double perovskite LiLa$_2$NbO$_6$, -0.5% biaxial strain parallel to (001) by r2SCAN -> E$_{strained}$ − E$_{unstrained}$ 0.332 meV/atom, average in-plane stress (tensile positive) -0.839 GPa
trigonal CdZnSeTe (space group #156), -4.5% biaxial strain parallel to (0001) by LDA -> E$_{strained}$ − E$_{unstrained}$ 33.25 meV/atom, average in-plane stress (tensile positive) -4.429 GPa
tetragonal tantalum tetratelluride (TaTe$_4$) (space group #124), applied [110]–[001] shear of +2.25% by HSE06 -> E$_{strained}$ − E$_{unstrained}$ 0.719 meV/atom, shear stress 0.343 GPa
trigonal cadmium mercury zinc selenide CdHgZn$_2$Se$_4$ (space group #156), applied [11$\bar{2}$0]–[1$\bar{1}$00] shear of +2.25% by PBEsol -> E$_{strained}$ − E$_{unstrained}$ 0.715 meV/atom, shear stress 0.401 GPa
tetragonal barium lanthanum niobium oxide Ba$_2$LaNbO$_6$ (space group #87), uniaxially strained by +1.6% along [100], zero transverse strain by r2SCAN -> E$_{strained}$ − E$_{unstrained}$ 2.318 meV/atom, uniaxial tensile stress (negative in compression) 2.833 GPa
rhombohedral yttrium scandium indium nitride Y$_2$Sc$_3$In$_2$N$_7$ (space group #160), -3% biaxial strain parallel to (0001) by r2SCAN+D3(BJ) -> E$_{strained}$ − E$_{unstrained}$ 33.08 meV/atom, average in-plane stress (tensile positive) -14.78 GPa
trigonal Al$_2$BP$_2$As (space group #156), -1.5% biaxial strain parallel to (10$\bar{1}$0) by WC -> E$_{strained}$ − E$_{unstrained}$ 5.468 meV/atom, average in-plane stress (tensile positive) -3.251 GPa
B3 aluminum phosphide, uniaxial strain ε = +3.6% along [111] by PBEsol -> E$_{strained}$ − E$_{unstrained}$ 11.78 meV/atom, uniaxial tensile stress (negative in compression) 5.186 GPa
orthorhombic Sb2Se3 (space group Pnma), -1% biaxial strain in the (010) plane by HSE06+D3 (remark: doubtful) -> E$_{strained}$ − E$_{unstrained}$ 0.759 meV/atom
L12 Ni$_3$Fe (space group #221), uniaxial strain ε = -1% along [110] by SevenNet-0 (machine-learned potential) -> E$_{strained}$ − E$_{unstrained}$ 0.492 meV/atom, uniaxial tensile stress (negative in compression) -1.475 GPa
orthorhombic lanthanum nickel oxide LaNiO$_3$ (space group #74), applied [010]–[001] shear of +0.75% by PET-MAD-S 1.6 (machine-learned potential) -> E$_{strained}$ − E$_{unstrained}$ 0.198 meV/atom, shear stress 0.704 GPa
2H-tungsten disulfide, applied [0001]–[1$\bar{1}$00] shear of +4.5% by PET-MAD-S 1.6+D3(BJ) (machine-learned potential) -> E$_{strained}$ − E$_{unstrained}$ 1.063 meV/atom, shear stress 0.138 GPa
chalcopyrite copper gallium diselenide (space group #122), uniaxially strained by +1.6% along [100], zero transverse strain by PBEsol -> E$_{strained}$ − E$_{unstrained}$ 1.636 meV/atom, uniaxial tensile stress (negative in compression) 1.512 GPa
orthorhombic silicon carbide (SiC) (space group #65), ε$_{biax}$ = +1.6% in the (001) plane, all other strains zero by r2SCAN+D3(BJ) -> E$_{strained}$ − E$_{unstrained}$ 6.771 meV/atom, average in-plane stress (tensile positive) 4.657 GPa
rutile titanium dioxide, applied [110]–[001] shear of +1.8% by Buckingham (force field) -> E$_{strained}$ − E$_{unstrained}$ 1.257 meV/atom, shear stress 2.209 GPa
rhombohedral cadmium mercury zinc sulfide CdHgZn$_2$S$_4$ (space group #160), uniaxial strain ε = -3% along [11$\bar{2}$0] by r2SCAN+D3(BJ) -> E$_{strained}$ − E$_{unstrained}$ 3.968 meV/atom, uniaxial tensile stress (negative in compression) -1.931 GPa